Computed values

Q: What does rev-vdW-DF2 give for the band of the O-H stretch of hydrogen-bonded OH bonded to Si (one mode per cell) at the reacting site after the step O-Ru(C5H5)* + H2O + H2O → O-Ru(OH)* + CpH + H2O (earlier: RuCp2 binds at O-H and loses Cp as CpH) on alpha-cristobalite SiO2 (101) surface carrying 4.9 × 10¹⁴ single silanols/cm² (1.6 nm² supercell) (remark: the product may have lower forms)?
A: The average length of the stretching bonds is 0.999 Å.